Calculated properties

When Mn₅Te₈ [P3̄m1] is calculated with DFT-r2SCAN, the enthalpy of formation is -0.4 eV atom⁻¹. When zb-MnAs is calculated with DFT-r2SCAN, the volumetric mass density is 4.61 g/cm³, the cohesive energy of the solid is 3.21 eV atom⁻¹ and the electronic density of states at the Fermi level N(E_F) is 0.35 per eV per atom. Measurements on MnAs (phase not stated) find a density of 6.18 g/cm³ (hexagonal). We ran PBEsol against the same mixture on Na₃La₃Mo₂₀S₄₆ [P1] (compare: mixture) and found that its ΔE vs. competing-phase mixture (PBEsol) is 31 meV atom⁻¹. We ran r2SCAN+rVV10 on Cs₂HgCl₂ [P4/nmm] and found that its volumetric mass density is 4.40 g/cm³, its energy relative to competing phases is 115 meV atom⁻¹ and its cohesive energy of the solid is 2.74 eV atom⁻¹. We ran r2SCAN+D4 on AlSbO₃ [R3̄] and found that its volumetric mass density is 4.68 g/cm³ and its energy relative to competing phases is -7 meV atom⁻¹. When K₂Cd(N₃)₄ [C222] is calculated with DD-r2SCANH with spin-orbit coupling, the difference between the lowest direct and fundamental band gaps (E_dir − E_g) in DD-r2SCANH is 0.03 eV. We ran DFT-r2SCAN on Li₅SbS₄ [R3̄m] and found that its volume is 18 Å³/atom. We ran DFT-r2SCAN on ScCoH₆ [C2/m] and found that its volumetric mass density is 3.50 g/cm³, its energy relative to competing phases is 35 meV atom⁻¹ and its cohesive energy of the solid is 3.11 eV atom⁻¹.